DFT results

[r2SCAN] initially bare Si(100), with buckled dimers (p(2×2)), then modified (added HCl: 6.8 per nm²), recoil ejection of SiCl3 from the surface, kick along the outward normal to the group SiCl3 as a whole, which has 1 Si-Si bond to the surface and whose Si lies 1.03 Å below the highest atom, 1.18 nm² cell at 0 K: length of its Si-Si bond to the surface (before the kick) = 2.34 Å, mean Si-Cl bond length within the group (before the kick) = 2.04 Å, total Bader charge of the group (before the kick) = -0.30 e